Computed values

Pt_Si–H near the interface of HfO$_2$/SiO$_2$ on Si$_{0.75}$Ge$_{0.25}$(001) biaxially strained to Si, 3.1 Å inside Si$_{0.75}$Ge$_{0.25}$ from interface 1, the top Si$_{0.75}$Ge$_{0.25}$ (001) surface capped by SiO$_2$
functional: HSE06
remark: one site in one model; this method missed its lab check
isotropic Pt-195 hyperfine coupling of the atom with the most spin (charge state 0): -255.5 MHz